First-principles data

Formula; Symmetry; Theory; Surface energy [J/m2]
Pd₃S₄(0001); R3̄m, #166; vdW-DF-cx; 0.35
Y₆Cu₂Ag(101); Immm, #71; r²SCAN+rVV10; 1.21